## AuI (Cmme), Cl substituting for I, 1 in 16
DFT (LDA) results
remark: doubtful: it includes the strain energy of another functional's geometry
substitutional energy: -0.08 eV

## Ta2Co (I4/mcm), gallium on the tantalum site, 1 out of 16
DFT-HSE06 results
substitutional energy: 0.35 eV

## RuAl2 (I4/mmm), magnesium on the aluminum site, 1 out of 18
SCAN+rVV10 results
substitutional energy: 1.06 eV

## Mn3Al9Si (P6_3/mmc), chromium on the manganese site, 1 out of 6
DFT-r2SCAN results
substitutional energy: 0.50 eV

## WMoS2Se2 (Pmn2_1), vanadium on the tungsten site, 1 out of 4
mBEEF results
remark: doubtful: it includes the strain energy of another functional's geometry
substitutional energy: -0.26 eV

## In2GaAlAs4 (Pm), phosphorus on the arsenic site (next to 1 Ga and 3 In), 1 out of 16
r2SCAN+D3(BJ)-ATM results
remark: doubtful: it includes the strain energy of another functional's geometry
substitutional energy: -0.11 eV

## Sr2Ag4ZnSn3 (C222), lanthanum on the strontium site, 1 out of 6
DFT-PBEsol results
substitutional energy: -0.40 eV

## MoVSn2S8 (P3m1), bromine on the sulfur site (site 2 of 8), 1 out of 32
r2SCAN+D3(BJ) results
substitutional energy: -0.36 eV

## MgAgBi (P4/nmm), S substituting for Bi, 1 in 8
SevenNet-l3i5 (machine-learned potential) results
substitutional energy: -1.51 eV

## Ca2CuO3 (Immm), Te substituting for Ca, 1 in 10
r2SCAN+SOC results
remark: doubtful: it includes the strain energy of another functional's geometry
substitutional energy: 6.54 eV

## NbV2Ga2 (P4/mbm), Ti substituting for V, 1 in 12
DFT-PBEsol results
substitutional energy: -0.54 eV

## InGaSTe (P-6m2), phosphorus on the tellurium site, 1 out of 8
DFT (LDA) results
remark: doubtful: it includes the strain energy of another functional's geometry
substitutional energy: 0.67 eV

## Zr2AgSe4 (I4_1/amd), tungsten on the zirconium site, 1 out of 8
optB86b-vdW results
remark: doubtful: it includes the strain energy of another functional's geometry
substitutional energy: 3.29 eV

## Sc4AsTe3 (I4/mmm), iodine on the tellurium site (site 1 of 2), 1 out of 12
vdW-DF3-opt2 results
substitutional energy: 0.77 eV

## Hf6CoP2 (P31m), Mo substituting for Hf (14-fold site), 1 in 18
DFT-HSE06 results
substitutional energy: 0.50 eV

## Ba3Ga2Al3 (P6_3/mmc), indium on the gallium site, 1 out of 8
TM results
remark: doubtful: it includes the strain energy of another functional's geometry
substitutional energy: 0.18 eV

## AgCuHgGeSe4 (I-4), Cd substituting for Hg, 1 in 4
MACE-MPA-0 (machine-learned potential) results
substitutional energy: -0.77 eV

## Nb3Si2 (P4/mbm), strontium on the niobium site (6-fold site), 1 out of 18
DFT-HSE06 results
substitutional energy: 3.62 eV

## orthorhombic tungsten diphosphide, tin on the phosphorus site (4-fold site), 1 out of 24
SevenNet-l3i5 (machine-learned potential) results
substitutional energy: 1.59 eV

## V4InC2Sb (P-6m2), tungsten on the vanadium site (site 2 of 2), 1 out of 16
DFT-r2SCAN results
substitutional energy: 1.03 eV

## YMn2B2 (I4/mmm), carbon on the boron site, 1 out of 10
DFT-HSE06 results
remark: doubtful: the cell isn't fully relaxed
substitutional energy: -1.30 eV

## Sc3Pt2Al (C2/m), Cd substituting for Al, 1 in 6
DFT-HSE06 results
substitutional energy: 0.56 eV

## luzonite (Cu3AsS4), phosphorus on the arsenic site, 1 out of 4
PET-OMAD-S (machine-learned potential) results
substitutional energy: -0.63 eV

## Ag4BiSb (F-43m), Si substituting for Bi, 1 in 4
r2SCAN+SOC results
remark: doubtful: it includes the strain energy of another functional's geometry
substitutional energy: 0.52 eV

## BaIrRhB2 (I-4m2), phosphorus on the boron site, 1 out of 10
DFT-r2SCAN results
substitutional energy: -1.19 eV

## Hf2NiSi3 (Fmmm), tin on the silicon site (site 1 of 2), 1 out of 18
DFT-r2SCAN results
substitutional energy: 2.29 eV

## CdHgS2 (Pmc21), Sb substituting for S (site 2 of 2), 1 in 16
MACE-MPA-0+D3(BJ) (machine-learned potential) results
substitutional energy: 1.70 eV

## Ta3B4 (Immm), molybdenum on the tantalum site (12-fold site), 1 out of 15
r2SCAN+D3(BJ) results
substitutional energy: 1.34 eV

## ordered InAs0.5Sb0.5 (Pm), phosphorus on the antimony site (site 3 of 3), 1 out of 6
DFT-HSE06 results
remark: doubtful: it includes the strain energy of another functional's geometry
substitutional energy: -0.21 eV

## SnWO5 (C2), indium on the tin site, 1 out of 4
DFT-PBEsol results
substitutional energy: 2.10 eV

## rock-salt magnesium monoxide, rhodium on the magnesium site, 1 out of 27
BEEF-vdW results
remark: doubtful: it includes the strain energy of another functional's geometry
substitutional energy: 5.91 eV

## NbAu2 (P6/mmm), Y substituting for Nb, 1 in 9
DFT-PBEsol results
remark: doubtful
substitutional energy: -1.71 eV